Ge3 Ru4 Si3 (C222) by PBEsol → energy of mixing ΔE$_{mix}$ (reference states: Ru$_2$Ge$_3$ and Ru$_2$Si$_3$, both in space group P$\bar{4}$c2) 19.48 meV/atom